- SrPtGe in P2₁3, #198: HSE06, intrinsic part, bands filled at 300 K spin Hall conductivity (HSE06) 306 ħ/e S/cm, collinear spin Hall conductivity from HSE06 with spins parallel to the spin current 33 ħ/e S/cm